- InGaZnO4 in a low-density amorphous state at 4.75 g/cm³, Ga atom (neighbours O at 1.81, 1.87, 1.90 and 1.93 Å; nearest metal Zn at 2.94 Å; 3.75 Å from the defect) at an O vacancy (charge +2; the missing O was bonded to 1 In and 2 Ga; nearest metals In at 2.0 Å, Ga at 2.7 Å, Ga at 3.0 Å, Ga at 3.2 Å and Ga at 3.7 Å): HSE06 on r2SCAN geometries (remark: such values missed their lab check; a learned potential made the glass; includes a lasting rearrangement of the glass) quadrupole coupling C_Q of ⁷¹Ga 31.9 MHz, field-gradient asymmetry η 0.62